According to rMS-RPBEl, the neutral K self-interstitial in KAlS2 [C2] (supercell size: 32 atoms) (remark: doubtful) has a total spin moment ms of the cell of 0.994 μ_B. According to HSE06, a (010)-oriented surface of scandium(III) selenide (Sc2Se3) [Fddd] (5.4 Å slab) has a surface energy γ of 0.42 J m-2. According to LDA, As incorporated on the Ge sublattice in Cr3Ge [Pm-3n] (substitution level 1/8) has a substitutional energy of 0.01 eV. According to OFR2, HfTa3N6 [P2_1/m] has an electronic density of states near the Fermi level (within about 0.4 eV) of 0.224 states/eV per atom. At the vdW-DF-cx level, Ti4Co3Pd [R-3m] shows an electronic density of states near the Fermi level (within about 0.4 eV) of 1.290 states/eV per atom, a near-EF spin polarization of 2.28 % and a maximum spin magnetic moment on a single atom of 0.583 μ_B. At the HSE06 level, the CoNi2Zn(10-10) surface [R-3m] (4.3 Å slab) shows a theoretical band gap Eg of 0.00 eV. At the HSE06 level, a neutral Mg vacancy in magnesium metavanadate (MgV2O6) [C2/m] (vs. pure elements, 54 atoms/cell) (remark: doubtful: it includes the strain energy of another functional's geometry) shows an E_f of 10.51 eV. According to PBEsol, a (110) film of RuPdGa2 (about 9 Å thick) has an E_vac − EF of 4.85 eV.